First-principles data

| formula | space group | method | result |
|---|---|---|---|
| orthorhombic Na₂NHSO₃ | Pccn | r2SCAN meta-GGA | ΔE(VB1–VB2) 0.00 eV |
| Sc2Pt2Si3 | Cmcm | r2SCAN meta-GGA | calculated bandgap 0.00 eV |
| monoclinic Y₃Zn₂Ga₄ | C2/m | r2SCAN meta-GGA | elastic modulus c46 -1.8 GPa |
| tetragonal HfNi₉Sn₂ | P4/mmm | r2SCAN meta-GGA | imaginary part of the dielectric constant due to interband transitions at 3 eV 12; imaginary part of the dielectric constant due to interband transitions at 5 eV 8.6 |